Simulation summary

In dangling bond with two As and one O back bonds near the interface between Al₂O₃ and In-terminated InAs(001), 0.5 Å into the InAs from interface 2, the lower cation-terminated (001) face of InAs against Al2O3, Fermi level at the VBM of InAs, against H2 molecules / HISS (remark: one site in one model; a charge may be bound only by the small cell; not checked against measurements) / formation energy starting from the H-saturated site, charge state q = -1 1.92 eV